Calculated properties

| Crystal | System | Theory | Remark | Nuclear quadrupole coupling constant C_Q of ⁷¹Ga [MHz] |
|---|---|---|---|---|
| amorphous Ga-Zn oxide (Ga:Zn = 5:1) | Ga atom (bonded to 4 O; 3.96 Å from the defect) at an O vacancy (charge 0; the missing O was bonded to 3 Ga; nearest metals Ga at 1.4 Å, Ga at 1.6 Å, Ga at 2.0 Å, Ga at 2.8 Å and Zn at 3.1 Å) | HSE06 on r²SCAN geometries | such values missed their lab check; a learned potential made the glass | 18.1 |